Compound & Case & Functional & Remark & Indium 3d core-level binding energy minus its mean value in the film without defects [eV] \\
\hline
amorphous InGaZnO4 of low density (5.53 g/cm³) & In atom (with a share of the trapped electrons; neighbours O at 2.14, 2.16 and 2.18 Å; nearest metal Zn at 2.54 Å; 2.04 Å from the defect) at an O vacancy holding one H (charge -1; as H on metal; the missing O was bonded to 2 In, 1 Ga and 1 Zn; nearest metals Zn at 1.6 Å, In at 2.0 Å, In at 2.7 Å, Ga at 3.3 Å and Zn at 3.4 Å) & LAK ΔSCF on r²SCAN geometries & not checked against measurements; a learned potential made the glass; metals trap two of the electrons, and in HSE06 such forms are almost never as stable as charge +1; includes a lasting rearrangement of the glass; without the cell's charged background, about 0.2 eV higher per unit of positive charge & -0.39 \\